With LAK + Boltzmann transport with a constant mean free path, we obtain for dirhodium phosphide [Fm-3m] (r2SCAN structure) (remark: the same calculation in r2SCAN missed its lab check) an ordinary weak-field Hall coefficient at 295 K (negative if electron-like) of 2.46 ×10⁻¹⁰ m³/C. With PBEsol + Boltzmann transport with a constant mean free path, we obtain for Ti6O [P-31m] (r2SCAN structure) (remark: the same calculation in r2SCAN missed its lab check; the mean Hall coefficient's sign depends on the scattering that is assumed; so anisotropic that a polycrystal's value can lie far from the mean) an ordinary weak-field Hall coefficient at 295 K (negative if electron-like) (field along a) of -0.667 ×10⁻¹⁰ m³/C, an ordinary weak-field Hall coefficient at 295 K (negative if electron-like) (field along c) of 4.95 ×10⁻¹⁰ m³/C and an ordinary weak-field Hall coefficient at 295 K (negative if electron-like) (averaged over directions) of 1.21 ×10⁻¹⁰ m³/C. Calculations on Ca2Os3B5 [C2] (r2SCAN structure, axes b < c < a) with HSE06 + Boltzmann transport with a constant relaxation time (remark: the same calculation in r2SCAN missed its lab check on Hall coefficients for a constant mean free path; the mean Hall coefficient's sign depends on the scattering that is assumed) yield an ordinary weak-field Hall coefficient at 295 K (negative if electron-like) (averaged over directions) of 0.500 ×10⁻¹⁰ m³/C. With r²SCAN + Boltzmann transport with a constant relaxation time, we obtain for CrB-type HfNi (r2SCAN structure, axes a < c < b) (remark: this method missed its lab check on Hall coefficients for a constant mean free path; a component's sign depends on the scattering that is assumed) an ordinary weak-field Hall coefficient at 295 K (negative if electron-like) (field along a) of -4.98 ×10⁻¹⁰ m³/C, an ordinary weak-field Hall coefficient at 295 K (negative if electron-like) (field along b) of -0.504 ×10⁻¹⁰ m³/C, an ordinary weak-field Hall coefficient at 295 K (negative if electron-like) (field along c) of -2.67 ×10⁻¹⁰ m³/C and an ordinary weak-field Hall coefficient at 295 K (negative if electron-like) (averaged over directions) of -2.72 ×10⁻¹⁰ m³/C. With HSE06 + Boltzmann transport with a constant mean free path, we obtain for ThCr2Si2-type SrPd2Sb2 [I4/mmm] (r2SCAN structure) (remark: the same calculation in r2SCAN missed its lab check) an ordinary weak-field Hall coefficient at 295 K (negative if electron-like) (field along a) of 1.01 ×10⁻¹⁰ m³/C, an ordinary weak-field Hall coefficient at 295 K (negative if electron-like) (field along c) of -0.825 ×10⁻¹⁰ m³/C and an ordinary weak-field Hall coefficient at 295 K (negative if electron-like) (averaged over directions) of 0.400 ×10⁻¹⁰ m³/C. Calculations on shandite-type Pd3Pb2Se2 (r2SCAN structure) with r²SCAN + Boltzmann transport with a constant relaxation time (remark: this method missed its lab check on Hall coefficients for a constant mean free path; the mean Hall coefficient's sign depends on the scattering that is assumed) yield an ordinary weak-field Hall coefficient at 295 K (negative if electron-like) (field along a) of -18.5 ×10⁻¹⁰ m³/C, an ordinary weak-field Hall coefficient at 295 K (negative if electron-like) (field along c) of -1.09 ×10⁻¹⁰ m³/C and an ordinary weak-field Hall coefficient at 295 K (negative if electron-like) (averaged over directions) of -12.7 ×10⁻¹⁰ m³/C. With LAK + Boltzmann transport with a constant mean free path, we obtain for BaAl2Si2 [Cmcm] (r2SCAN structure, axes a < c < b) (remark: the same calculation in r2SCAN missed its lab check) an ordinary weak-field Hall coefficient at 295 K (negative if electron-like) (field along a) of 0.853 ×10⁻¹⁰ m³/C, an ordinary weak-field Hall coefficient at 295 K (negative if electron-like) (field along b) of -27.0 ×10⁻¹⁰ m³/C, an ordinary weak-field Hall coefficient at 295 K (negative if electron-like) (field along c) of -11.2 ×10⁻¹⁰ m³/C and an ordinary weak-field Hall coefficient at 295 K (negative if electron-like) (averaged over directions) of -12.5 ×10⁻¹⁰ m³/C. Calculations on PdGa5 [I4/mcm] (r2SCAN structure) with HSE06 + Boltzmann transport with a constant relaxation time (remark: the same calculation in r2SCAN missed its lab check on Hall coefficients for a constant mean free path; so anisotropic that a polycrystal's value can lie far from the mean) yield an ordinary weak-field Hall coefficient at 295 K (negative if electron-like) (field along a) of 4.58 ×10⁻¹⁰ m³/C, an ordinary weak-field Hall coefficient at 295 K (negative if electron-like) (field along c) of 4.86 ×10⁻¹⁰ m³/C and an ordinary weak-field Hall coefficient at 295 K (negative if electron-like) (averaged over directions) of 4.67 ×10⁻¹⁰ m³/C. Calculations on Sc2Ir5SiB2 [P4/mbm] (r2SCAN structure) with r²SCAN + Boltzmann transport with a constant relaxation time (remark: this method missed its lab check on Hall coefficients for a constant mean free path; so anisotropic that a polycrystal's value can lie far from the mean) yield an ordinary weak-field Hall coefficient at 295 K (negative if electron-like) (field along a) of -1.74 ×10⁻¹⁰ m³/C, an ordinary weak-field Hall coefficient at 295 K (negative if electron-like) (field along c) of -24.9 ×10⁻¹⁰ m³/C and an ordinary weak-field Hall coefficient at 295 K (negative if electron-like) (averaged over directions) of -9.45 ×10⁻¹⁰ m³/C. Calculations on lanthanum molybdenum sulfide [R-3] (r2SCAN structure) with r²SCAN+SOC + Boltzmann transport with a constant relaxation time (remark: the same calculation in r2SCAN missed its lab check on Hall coefficients for a constant mean free path; so anisotropic that a polycrystal's value can lie far from the mean) yield an ordinary weak-field Hall coefficient at 295 K (negative if electron-like) (field along a) of 11.3 ×10⁻¹⁰ m³/C, an ordinary weak-field Hall coefficient at 295 K (negative if electron-like) (field along c) of 43.7 ×10⁻¹⁰ m³/C and an ordinary weak-field Hall coefficient at 295 K (negative if electron-like) (averaged over directions) of 22.1 ×10⁻¹⁰ m³/C. Calculations on skutterudite rhodium triphosphide (r2SCAN structure) with r²SCAN + Boltzmann transport with a constant relaxation time (remark: this method missed its lab check on Hall coefficients for a constant mean free path; its Fermi surface is small, so slight doping could change this greatly; the mean Hall coefficient's sign depends on the scattering that is assumed) yield an ordinary weak-field Hall coefficient at 295 K (negative if electron-like) of 383 ×10⁻¹⁰ m³/C. Calculations on Ti2Cu [I4/mmm] (r2SCAN structure) with HSE06 + Boltzmann transport with a constant mean free path (remark: the same calculation in r2SCAN missed its lab check) yield an ordinary weak-field Hall coefficient at 295 K (negative if electron-like) (field along a) of 6.14 ×10⁻¹⁰ m³/C, an ordinary weak-field Hall coefficient at 295 K (negative if electron-like) (field along c) of 1.63 ×10⁻¹⁰ m³/C and an ordinary weak-field Hall coefficient at 295 K (negative if electron-like) (averaged over directions) of 4.64 ×10⁻¹⁰ m³/C. Calculations on Re2SbO6 [C2/c] (r2SCAN structure, axes b < c < a) with r²SCAN + Boltzmann transport with a constant mean free path (remark: this method missed its lab check; so anisotropic that a polycrystal's value can lie far from the mean; numerically unsure, as it hardly conducts in one direction) yield an ordinary weak-field Hall coefficient at 295 K (negative if electron-like) (averaged over directions) of -7.04 ×10⁻¹⁰ m³/C. With r²SCAN+SOC + Boltzmann transport with a constant mean free path, we obtain for YNi4As2 [P42/mnm] (r2SCAN structure) (remark: the same calculation in r2SCAN missed its lab check; a component's sign depends on the scattering that is assumed) an ordinary weak-field Hall coefficient at 295 K (negative if electron-like) (field along a) of -0.954 ×10⁻¹⁰ m³/C, an ordinary weak-field Hall coefficient at 295 K (negative if electron-like) (field along c) of 2.44 ×10⁻¹⁰ m³/C and an ordinary weak-field Hall coefficient at 295 K (negative if electron-like) (averaged over directions) of 0.177 ×10⁻¹⁰ m³/C. With r²SCAN+SOC + Boltzmann transport with a constant mean free path, we obtain for Pd3Bi2S2 [C2/m] (r2SCAN structure, axes c < b < a) (remark: the same calculation in r2SCAN missed its lab check; so anisotropic that a polycrystal's value can lie far from the mean) an ordinary weak-field Hall coefficient at 295 K (negative if electron-like) (averaged over directions) of -2.04 ×10⁻¹⁰ m³/C. With PBEsol + Boltzmann transport with a constant relaxation time, we obtain for Y3Ni6Ga2 [Im-3m] (r2SCAN structure) (remark: the same calculation in r2SCAN missed its lab check on Hall coefficients for a constant mean free path) an ordinary weak-field Hall coefficient at 295 K (negative if electron-like) of -5.80 ×10⁻¹⁰ m³/C. With r²SCAN + Boltzmann transport with a constant relaxation time, we obtain for t-platinum dibismuthide (r2SCAN structure) (remark: this method missed its lab check on Hall coefficients for a constant mean free path; without dispersion, so weakly bound layers or chains may lie too far apart) an ordinary weak-field Hall coefficient at 295 K (negative if electron-like) (field along a) of 2.94 ×10⁻¹⁰ m³/C, an ordinary weak-field Hall coefficient at 295 K (negative if electron-like) (field along c) of 7.42 ×10⁻¹⁰ m³/C and an ordinary weak-field Hall coefficient at 295 K (negative if electron-like) (averaged over directions) of 4.43 ×10⁻¹⁰ m³/C. With r²SCAN + Boltzmann transport with a constant mean free path, we obtain for Nb3Te4 [P63/m] (r2SCAN structure) (remark: this method missed its lab check; without dispersion, so weakly bound layers or chains may lie too far apart; a component's sign depends on the scattering that is assumed; so anisotropic that a polycrystal's value can lie far from the mean; numerically unsure, as it hardly conducts in one direction) an ordinary weak-field Hall coefficient at 295 K (negative if electron-like) (field along a) of 5.09 ×10⁻¹⁰ m³/C, an ordinary weak-field Hall coefficient at 295 K (negative if electron-like) (field along c) of 138 ×10⁻¹⁰ m³/C and an ordinary weak-field Hall coefficient at 295 K (negative if electron-like) (averaged over directions) of 49.5 ×10⁻¹⁰ m³/C. Calculations on Hf5GaSn3 [P63/mcm] (r2SCAN structure) with r²SCAN + Boltzmann transport with a constant relaxation time (remark: this method missed its lab check on Hall coefficients for a constant mean free path; so anisotropic that a polycrystal's value can lie far from the mean) yield an ordinary weak-field Hall coefficient at 295 K (negative if electron-like) (field along a) of -0.286 ×10⁻¹⁰ m³/C, an ordinary weak-field Hall coefficient at 295 K (negative if electron-like) (field along c) of -1.19 ×10⁻¹⁰ m³/C and an ordinary weak-field Hall coefficient at 295 K (negative if electron-like) (averaged over directions) of -0.586 ×10⁻¹⁰ m³/C. Calculations on CaRu2Ge2 [I4/mmm] (r2SCAN structure) with LAK + Boltzmann transport with a constant mean free path (remark: the same calculation in r2SCAN missed its lab check; so anisotropic that a polycrystal's value can lie far from the mean) yield an ordinary weak-field Hall coefficient at 295 K (negative if electron-like) (field along a) of -13.2 ×10⁻¹⁰ m³/C, an ordinary weak-field Hall coefficient at 295 K (negative if electron-like) (field along c) of 1.47 ×10⁻¹⁰ m³/C and an ordinary weak-field Hall coefficient at 295 K (negative if electron-like) (averaged over directions) of -8.33 ×10⁻¹⁰ m³/C. Calculations on Sc3MgRu2 [P4/mmm] (r2SCAN structure) with r²SCAN + Boltzmann transport with a constant relaxation time (remark: this method missed its lab check on Hall coefficients for a constant mean free path) yield an ordinary weak-field Hall coefficient at 295 K (negative if electron-like) (field along a) of 2.43 ×10⁻¹⁰ m³/C, an ordinary weak-field Hall coefficient at 295 K (negative if electron-like) (field along c) of 0.127 ×10⁻¹⁰ m³/C and an ordinary weak-field Hall coefficient at 295 K (negative if electron-like) (averaged over directions) of 1.66 ×10⁻¹⁰ m³/C. Calculations on Pt2B [P63/mmc] (r2SCAN structure) with PBEsol + Boltzmann transport with a constant relaxation time (remark: the same calculation in r2SCAN missed its lab check on Hall coefficients for a constant mean free path; the lattice has imaginary phonons at 295 K in one or more functionals) yield an ordinary weak-field Hall coefficient at 295 K (negative if electron-like) (field along a) of 0.366 ×10⁻¹⁰ m³/C, an ordinary weak-field Hall coefficient at 295 K (negative if electron-like) (field along c) of 0.990 ×10⁻¹⁰ m³/C and an ordinary weak-field Hall coefficient at 295 K (negative if electron-like) (averaged over directions) of 0.574 ×10⁻¹⁰ m³/C. With r²SCAN + Boltzmann transport with a constant mean free path, we obtain for BaZnSi [P63/mmc] (r2SCAN structure) (remark: this method missed its lab check; the mean Hall coefficient's sign depends on the scattering that is assumed; the bands' parts of the mean Hall coefficient nearly cancel, so unequal scattering could change even its sign; so anisotropic that a polycrystal's value can lie far from the mean) an ordinary weak-field Hall coefficient at 295 K (negative if electron-like) (field along a) of -22.2 ×10⁻¹⁰ m³/C, an ordinary weak-field Hall coefficient at 295 K (negative if electron-like) (field along c) of 9.46 ×10⁻¹⁰ m³/C and an ordinary weak-field Hall coefficient at 295 K (negative if electron-like) (averaged over directions) of -11.7 ×10⁻¹⁰ m³/C. Calculations on Cu2Sb [P4/nmm] (r2SCAN structure) with r²SCAN + Boltzmann transport with a constant relaxation time (remark: this method missed its lab check on Hall coefficients for a constant mean free path) yield an ordinary weak-field Hall coefficient at 295 K (negative if electron-like) (field along a) of 1.17 ×10⁻¹⁰ m³/C, an ordinary weak-field Hall coefficient at 295 K (negative if electron-like) (field along c) of 1.41 ×10⁻¹⁰ m³/C and an ordinary weak-field Hall coefficient at 295 K (negative if electron-like) (averaged over directions) of 1.25 ×10⁻¹⁰ m³/C.